Simulation summary

Crystal; Space group; System; Functional; Remark; Result
amorphous indium gallium zinc oxide with an atomic ratio of In:Ga:Zn = 3:1:1; -; "Zn atom (with a share of the trapped electrons; neighbours O at 1.98 and 1.99 Å; nearest metal In at 2.55 Å; 5.41 Å from the defect) at interstitial H (charge -1; as a hydroxyl; nearest metals Ga at 2.5 Å, In at 2.7 Å, Ga at 2.7 Å, In at 2.9 Å and Ga at 3.1 Å)"; HSE06 ΔSCF on r²SCAN geometries; "not checked against measurements; a learned potential made the glass; it may ionize in a larger cell; metals trap two of the electrons, and in HSE06 such forms are almost never as stable as charge +1; includes a lasting rearrangement of the glass; without the cell's charged background, about 0.2 eV higher per unit of positive charge"; EB(Zn 2p) − ⟨EB(Zn 2p, defect-free film)⟩ 0.18 eV
rock-salt SrO with 1 Ba for Sr in 16 formula units; -; stress-free, space group Im-3m, pseudocubic axes a ≤ b ≤ c; PBEsol; the same calculation in PBEsol on the r2SCAN+rVV10 structure missed its lab check; "a-axis high-frequency permittivity ε∞ 3.90; high-frequency relative permittivity ε∞ in the b direction 3.90; optical permittivity ε∞ along c 3.90"
ScSi(010) surface reaction cyclo[C(CH3)(SiH)CHCHCHCH](ad) → cyclo[C(CH3)(Si)CHCHCHCH](ad) + H(ad) (Sc/Si-terminated, axis convention c < a < b); -; -; RPBE//rev-vdW-DF2; not checked against measurements; reaction energy at infinite separation of the adsorbed species -0.20 eV
amorphous indium gallium zinc oxide with an atomic ratio of In:Ga:Zn = 3:1:2; -; "O atom (bonded to 2 In and 2 Zn; 3.81 Å from the defect) (the higher in coupling of 2 such) at an O vacancy (charge +2; the missing O was bonded to 1 In, 1 Ga and 1 Zn; nearest metals Zn at 1.8 Å, Ga at 2.0 Å, In at 2.6 Å, In at 3.3 Å and In at 3.4 Å)"; LAK on r²SCAN geometries; "such values missed their lab check; a learned potential made the glass; the structure isn't a minimum in HSE06"; ¹⁷O quadrupole coupling C_Q (eQV_zz/h) -2.18 MHz
PZT 50/50 (Pb2ZrTiO6); R3m; cobalt interstitial defect (Co_i); r2SCAN; this charge state isn't settled; "net atomic charge of Co from Bader analysis, defect charge state +7 1.48 e; net atomic charge of Co from Bader analysis, defect charge state +5 1.36 e; net atomic charge of Co from Bader analysis, defect charge state +3 1.31 e; net atomic charge of Co from Bader analysis, defect charge state +2 1.01 e; net atomic charge of Co from Bader analysis, defect charge state +1 0.74 e; net atomic charge of Co from Bader analysis, defect charge state 0 0.53 e"
iridium (Ir); Fm-3m; Cl interstitial at the 60° 1/2⟨110⟩ dislocation, 1/2⟨110⟩(111) slip system, dislocation line along ⟨110⟩, one defect every 8.1 Å along the dislocation; PBEsol; -; distance r from the core center, most stable site 2.0 Å
β-Si3N4(0001) with 6.0 NH2 and 6.0 NH per nm²; -; "band of the N-H stretch of hydrogen-bonded NH bonded to two Si (the lower in wavenumber of 2 such; one mode per cell) at the reacting site before the step N-H* + N-Hf(NH2)3* → (N)2Hf(NH2)2* + NH3 (earlier: HfCl4 binds at N-H and loses Cl as HCl, then NH3 replaces the grafted group's Cl with NH2, releasing HCl (three times)), 1.5 nm² cell"; PBEsol; not checked against measurements; surface-normal component of the infrared intensity per cell 51 km/mol
Al on the Si site at the tetragonal MoSi2(110)/Ti(0001) coincidence interface; -; areal solute density 1/0.71 nm⁻², commensurate 4:9 surface cells, θ = 0.1°, ε(Ti) = 2.8%, 2.5%; r2SCAN; "this method missed its lab check; an idealized interface, with no sites tried inside the Ti; a lower structure may exist; the conductor would break within itself first"; "change in Griffith work of interfacial separation per solute atom (Rice-Wang, negative if embrittling), solute on the MoSi2 fracture surface -0.51 eV; change in work of separation per unit area, solute on the MoSi2 fracture surface -0.12 J/m^2"
sinoite (disilicon dinitride oxide); -; vanadium at the silicon position, q = -1, S = 1, approximate C1 symmetry; DD-PBE0 on HSE06 geometries; -; "integrated spin density summed over all N sites 0.09 electrons; integrated spin density summed over all O sites 0.03 electrons; integrated spin density summed over all Si sites 0.05 electrons; integrated spin density summed over all V sites 1.84 electrons"
ordered Mg0.5Zn0.5Se; P-4m2; lithium at the magnesium position (LiMg), ordered phase of the alloy; HSE06; "the host's gap may be too narrow; not checked against measurements"; "(1+/1-) thermodynamic transition level above the valence band edge 0.45 eV; (1+/1-) thermodynamic transition level below the conduction band edge 2.49 eV"
SiHF-Si bond along an edge of a ten-atom silicon cage with H caps, as on Si(100), under aqueous H2O2/F⁻ oxidation; -; 3 more explicit waters, c(etchant) = 1 mol/L, etchant preassembled, oxidation in multiple steps; ωB97M-V/SMD//B3LYP-D4; "this method missed its lab check; no saddle was found, so a constrained structure stands in for it"; relative electronic energy of TS1 (Si–O bond forming, separated reactants = 0) -14.6 kJ/mol
VN; P-6m2; F migration by the interstitial mechanism, on the way F takes a site of N and pushes that atom out, in the fastest direction, nearly isotropic; RPBE + harmonic transition-state theory on rescaled r²SCAN geometries and vibrations; "not checked against measurements; a lower path may have been missed; most of the impurity would be trapped at vacancies, so a measured diffusivity would be lower"; "log₁₀ D (D in m²/s) at 100 °C -53.3; log₁₀ D (D in m²/s) at 400 °C -32.0; log₁₀ D (D in m²/s) at 800 °C -22.1; activation energy for diffusion from the Arrhenius slope at 400 °C 3.54 eV; log10 of the diffusion pre-exponential factor D0 (m²/s) at 400 °C -5.5"
a shorted capacitor of wurtzite Al0.67Sc0.33N (0001) between Al(111) electrodes; -; 8 cation planes thick, ordered alloy with zigzag chains of the rarer cation, fcc Al strained to fit the film, abrupt single-domain model, polarized from bottom to top, with one N vacancy in the layer of cation plane 6 from the bottom, one per 55 Å², neutral cell; r²SCAN+rVV10; "not checked against measurements; an electrode reconstructed"; "post-relaxation distance from the vacant lattice site to the closest Sc 2.09 Å; post-relaxation distance from the vacant lattice site to the closest N 2.94 Å; post-relaxation distance from the vacant lattice site to the closest Al 1.90 Å"
amorphous Ga-Zn-O with Ga:Zn = 1:1; -; "O atom (bonded to 1 Ga and 2 Zn; 3.90 Å from the defect) at interstitial H (charge -1; as H on metal; nearest metals Ga at 1.6 Å, Zn at 2.1 Å, Ga at 2.9 Å, Zn at 3.0 Å and Zn at 3.3 Å)"; r2SCAN; "such values missed their lab check; a learned potential made the glass; usually not the lowest form at this charge"; "¹⁷O quadrupole coupling C_Q (eQV_zz/h) -4.09 MHz; electric field gradient asymmetry parameter 0.88"
bare Mo(110); -; "N atom (bonded to 2 C and Hf, and to Mo of the surface; one of 3 alike) of intact adsorbed Hf(NEt2)4, coverage 0.65 per nm²"; r²SCAN ΔSCF on r²SCAN+rVV10 geometries; not checked against measurements; "core-level N 1s binding-energy shift (relative to N bonded to 2 C and Hf in gaseous Hf(NEt2)4, after adding the adsorbate-free surface's work function) 0.72 eV; initial-state part of the N 1s shift (relative to N bonded to 2 C and Hf in gaseous Hf(NEt2)4, after adding the adsorbate-free surface's work function) 2.79 eV; final-state (screening) part of the N 1s shift (relative to N bonded to 2 C and Hf in gaseous Hf(NEt2)4, after adding the adsorbate-free surface's work function) -2.07 eV"
Zr(NMe2)4 adsorbed on Si0.5Ge0.5(100)-(2×1), with one Cl on each dimer atom; -; intact molecule, surface coverage 0.82 nm^-2; rev-vdW-DF2//r²SCAN+rVV10; "not checked against measurements; the gap nearly closes, so it's sensitive to the cell and method; one random arrangement of the alloy; at best metastable, as a reacted form is lower in r2SCAN+rVV10"; adsorption energy E_ads (negative = exothermic) -0.57 eV
amorphous In-Zn oxide (In:Zn = 5:1); -; In atom (bonded to 5 O at 2.08 to 2.22 Å), defect-free, quenched sample 4; r2SCAN; "such values missed their lab check, which had only other elements; a learned potential made the glass"; "nuclear quadrupole interaction constant C_Q(¹¹⁵In) 231 MHz; electric field gradient asymmetry parameter 0.28"
Pt/Rh(100), single adatom at a close-packed step; -; -; transition-state theory on RPBE with PBEsol's prefactor; the same calculation in r2SCAN+rVV10 missed its lab check on barriers; "per-path rate constant for adatom hopping on the terrace at 25 °C 0.00061 s⁻¹; per-path rate constant for adatom hopping on the terrace at 100 °C 0.82 s⁻¹; per-path rate constant for adatom hopping on the terrace at 250 °C 3000 s⁻¹; per-path rate constant for adatom hopping on the terrace at 400 °C 280000 s⁻¹"
amorphous hydrogenated silicon with 10 at.% hydrogen content (simulated as H12Si108); -; reaction Si-H + NH3 → Si-NH2 + H2 of one molecule with one Si-H bond, at one 1.5 Å bond picked for a low transition state, with the attacked Si bonded to H at 1.50, Si at 2.35, Si at 2.36 and Si at 2.38 Å, and the leaving H to 1 Si, with the molecule beside it, before it reacts; r²SCAN+rVV10; "a learned potential made the glass; other bonds change too"; "net Bader charge of the silicon atom under attack 0.74 e; Bader charge on the leaving H atom -0.63 e; Bader charge of the nitrogen from the molecule -1.41 e; Bader effective charge of the H atom that undergoes transfer 0.47 e"
cubic Y2O3; Ia-3; N on O's site next to a vacancy of Y, charge +1, spin 1/2, on the Y site with 6 O at a mean 2.28 Å, about C1 symmetry, nucleus: O with 1 N at 1.36 Å and 3 Y at 2.43 to 2.74 Å, 1.36 Å from the atom with the most spin, mean of 2 alike; HSE06; -; "oxygen-17 hyperfine interaction tensor eigenvalue closest to zero 8.75 MHz; ¹⁷O A-tensor eigenvalue of intermediate magnitude 11.1 MHz; principal component of A(¹⁷O) with the largest absolute value -69.7 MHz; core-polarization contribution to the ¹⁷O isotropic hyperfine coupling constant 20.1 MHz"
wurtzite aluminum nitride; -; zirconium–magnesium complex (ZrAl–MgAl), charge +1, spin 1/2, about Cs symmetry, nucleus: Al with 4 N at 1.87 to 1.91 Å, 1.91 Å from the atom with the most spin; r²SCAN on HSE06 geometries; -; "quadrupole coupling constant CQ(²⁷Al) 4.85 MHz; N↑ − N↓ in the atom's Voronoi cell -0.004 electrons"
free-standing Hf0.5Zr0.5O2 slab (parent phase: polar orthorhombic Pca21, orientation: (011), cation layers: 8); -; polar c axis, alternating Hf and Zr planes, under -3% biaxial strain, clean surfaces; r²SCAN+rVV10; "not checked against measurements; it may have no barrier to the lower form; only metastable"; "normalised mid-film polar displacement δ/δ_bulk along the bulk displacement direction 65 %; in-plane cation–anion polar displacement magnitude δ∥ at the film center 0.222 Å; cation off-centring towards the positive face, measured relative to the anions at the film centre 0.075 Å"
polar orthorhombic hafnium oxide; Pca21; tungsten at the hafnium position (WHf), q = -2, S = 1, approximate C1 symmetry; r²SCAN on HSE06 geometries; "this charge is never the stable one; the electron may be partly the host's own"; "integrated spin density summed over all Hf sites 0.07 electrons; integrated spin density summed over all O sites 0.42 electrons; integrated spin density summed over all W sites 1.50 electrons"
Si(100)-(2×1), with one Cl on each dimer atom; -; etch step (*Si)2(*SiCl)SiCl + Br(g) → Si-Br-Si, with the radical bridging the two atoms whose bond has parted (Br• breaking the Si-Si dimer bond), 1.18 nm² cell; r²SCAN+rVV10; "other bonds change too; the saddle covers only part of the step"; "silicon-bromine distance in the transition-state geometry, for the bond that forms 3.44 Å; Si-Si distance at the transition state, a bond that the reaction breaks 2.44 Å; lower bound on the barrier's imaginary frequency along the reaction coordinate at the transition state 81 1/cm"
gas-phase dissociative ionization e⁻ + Ti(OMe)4(AsH3) → Ti(OMe)3(AsH3) + OCH3⁺ (rearranged) + 2 e⁻; -; -; ωB97M-V//ωB97X-D3(BJ); not checked against measurements; thermochemical onset at 0 K 11.12 eV
Co replacing Al at the Σ7 (321) symmetric tilt boundary about [-111] in CsCl-type NiAl; -; A = 0.92 nm² per solute; RPBE; not checked against measurements; Rice-Wang change in cleavage work per impurity atom (negative when embrittling), impurity at its minimum-energy site on either cleaved surface 0.29 eV
amorphous Al2O3 with 7.2 OH per nm²; -; "surface O atom (bonded to 2 Al, and to In of the adsorbate; 2.2 Å below the adsorbate-free surface's top heavy atom) beside the adsorbed product of the step O-H* + InMe3 → O-InMe2* + CH4, coverage 0.90 per nm²"; PBEsol ΔSCF on r²SCAN+rVV10 geometries; "its lab check passed, but had no case like this; one small patch, and a learned potential made the glass; the surface is metastable, as it has a lower form; the product may have lower forms"; "EB(O 1s) (adsorbate-free surface E_vac = 0, calibrated to one experimental line) 536.09 eV; O 1s CLS relative to the substrate component 0.05 eV"
nitrogen on the oxygen site with added hydrogen near the interface of a-Al2O3 on a-InGa3Zn2O8; -; 0.2 Å from interface 1 on the amorphous InGa3Zn2O8 side; HISS; "one site in one model; a metastable level in HSE06; the glass itself may hold the carrier; the passivant doesn't stay bonded at the defect; a nearby site is lower; a lower state of another sort isn't counted; includes a wider rearrangement of the stack; its depth differs with its charge; the same calculation in HSE06 missed its lab check"; (+3/+2) charge transition level above the VBM of amorphous InGa3Zn2O8 2.90 eV
O-vacancy defect near the interface between SiO2 and Si(110); -; 0.7 Å into the amorphous SiO2 from interface 1, total charge 0, reaction: Si-Si + H2 → Si-H + H-Si; HSE06; "one path at one site in one model; may include a change elsewhere in the stack; not checked against measurements"; "forward energy barrier 1.50 eV; Ea,rev 2.48 eV; energy of the final state relative to the initial state -0.97 eV"
Mo(C6H6)2(g) + 2 SiH3CH3(g) -> MoSi2(s) + 2 C6H6(g) + C2H4(g) + 4 H2(g); -; -; rev-vdW-DF2; this method missed its lab check, putting depositions too far uphill; "ΔE_elec of reaction -1.42 eV; reaction free energy ΔG(T = 200 °C, pi = 1 bar for each gas) -3.93 eV; reaction free energy ΔG(T = 300 °C, pi = 1 bar for each gas) -4.39 eV; reaction free energy ΔG(T = 400 °C, pi = 1 bar for each gas) -4.85 eV"
amorphous indium gallium zinc oxide with an atomic ratio of In:Ga:Zn = 1:1:4; -; "Ga atom (bonded to 4 O; 3.27 Å from the defect) at interstitial H (charge +1; as a hydroxyl; nearest metals Zn at 2.4 Å, Ga at 2.4 Å, Zn at 2.6 Å, In at 2.7 Å and Ga at 3.3 Å)"; r2SCAN; "such values missed their lab check; a learned potential made the glass; includes a lasting rearrangement of the glass"; "NQCC C_Q for Ga-71 6.7 MHz; electric field gradient asymmetry parameter 0.87"
decomposition of Si3H8* to SiH3SiH2* + SiH3* on t-WSi2(112) with Si termination and a precoverage of 14.5 F/nm²; -; supercell area of 1.24 nm²; harmonic transition-state theory on rev-vdW-DF2; "this method missed its lab check on clean surfaces' barriers; the layer has a lower arrangement that the search missed; the surface itself rearranges; counts from the reactant's rearranged layer; may include a further rebuilding of the surface; a lower path may have been missed; only an estimate, as no saddle converged"; log10 of the reactive sticking coefficient at 300 °C, neglecting site blocking by the layer -25.3